compound	symmetry	case	measured	method	result
ScCrO2	P2/c	-	-	r2SCAN	crystal density 4.07 g/cm3; E_compound − E_competing phases 189 meV atom⁻¹; crystal binding energy relative to isolated atoms 6.03 eV/atom
Cu₃Nb₂N₃S	P6₃/mmc, hexagonal	-	-	r2SCAN+rVV10	crystal density 6.57 g/cm3; E_compound − E_competing phases 265 meV atom⁻¹; crystal binding energy relative to isolated atoms 5.31 eV/atom; Fermi-level density of states 0.26 per eV per atom
rock-salt TiN	Fm3̄m, cubic	non-spin-polarized	TiN (Fm-3m): density 5.43 g/cm³ (theoretical density); TiN (cubic, Fm-3m): cohesive energy 6.63 eV per atom (atomization energy from thermochemical data at 298 K)	r2SCAN	crystal density 5.42 g/cm3; crystal binding energy relative to isolated atoms 6.68 eV/atom; Fermi-level density of states 0.407 per eV per atom
TiFeZn₂	F4̄3m, cubic	-	-	r2SCAN	crystal density 7.02 g/cm3; E_compound − E_competing phases 134 meV atom⁻¹; crystal binding energy relative to isolated atoms 3.16 eV/atom; Fermi-level density of states 0.52 per eV per atom
Al₃Sn₂F₁₇	C2/m, monoclinic	-	-	r2SCAN	crystal density 4.19 g/cm3; E_compound − E_competing phases 66 meV atom⁻¹; crystal binding energy relative to isolated atoms 4.70 eV/atom
Sr3MnAsF5	R-3m	-	-	r2SCAN+U	crystal density 4.47 g/cm3; E_compound − E_competing phases 31 meV atom⁻¹
Sr3MoTe5	P-1	-	-	r2SCAN	crystal density 5.32 g/cm3; E_compound − E_competing phases 54 meV atom⁻¹; crystal binding energy relative to isolated atoms 3.89 eV/atom; Fermi-level density of states 0.07 per eV per atom
Mn₁₉Pb₄As₁₀	P3̄m1, trigonal	-	-	r2SCAN	crystal density 6.85 g/cm3; crystal binding energy relative to isolated atoms 3.33 eV/atom; Fermi-level density of states 0.40 per eV per atom
BiGeSe₄	Pbcn, orthorhombic	-	-	r2SCAN+rVV10	crystal density 5.96 g/cm3; E_compound − E_competing phases 17 meV atom⁻¹; crystal binding energy relative to isolated atoms 3.22 eV/atom
As₄Te₄ICl₃	R3m, rhombohedral	-	-	r2SCAN+rVV10	crystal density 5.02 g/cm3; E_compound − E_competing phases 12 meV atom⁻¹; crystal binding energy relative to isolated atoms 2.63 eV/atom
Au₂RuO₃	P2₁/c, monoclinic	-	-	r2SCAN	crystal density 11.30 g/cm3; E_compound − E_competing phases 51 meV atom⁻¹; crystal binding energy relative to isolated atoms 4.20 eV/atom; Fermi-level density of states 0.37 per eV per atom
YNiRuIrPdZn	Cm	-	-	r2SCAN	crystal density 11.06 g/cm3; E_compound − E_competing phases 77 meV atom⁻¹; crystal binding energy relative to isolated atoms 5.09 eV/atom; Fermi-level density of states 0.69 per eV per atom
Ti₂TaO₆	C2/m, monoclinic	-	-	r2SCAN+U	crystal density 6.42 g/cm3; E_compound − E_competing phases 48 meV atom⁻¹
RuSe₂	P2₁/m, monoclinic	non-spin-polarized	RuSe2 (Pa-3): cohesive energy 4.59 eV per atom (heats of formation); RuSe2 (pyrite, Pa-3): density 8.25 g/cm³	r2SCAN+rVV10	crystal density 7.11 g/cm3; crystal binding energy relative to isolated atoms 4.44 eV/atom
GaGeBi₂	P3̄m1, trigonal	-	-	r2SCAN+rVV10	crystal density 7.69 g/cm3; crystal binding energy relative to isolated atoms 2.99 eV/atom; Fermi-level density of states 0.119 per eV per atom
RbKO	R3̄m, rhombohedral	-	-	r2SCAN	crystal density 3.29 g/cm3; crystal binding energy relative to isolated atoms 2.58 eV/atom